DFT results

CsBiCl6 (R-3m) by GW (G₀W₀@HSE06) → calculated energy gap 3.53 eV
GeO4Si (#65) by r2SCAN meta-GGA → ΔEf -2.29 eV/atom
Sn3SiO8 (C222) by DD-RSH-CAM → calculated energy gap 5.32 eV
Cs2F6NNa (#225), external pressure of 9 GPa by HSE06 hybrid DFT → electron effective mass 1.37 m0